Simulation summary

crystal  symmetry  method  me* in the ab plane [m0]  electron m* (∥ c) [m0]
Ba2ErCu3O6  P4/mmm, No. 123  r2SCAN  0.68  26
TlNbF6  R-3  r2SCAN  14  9.7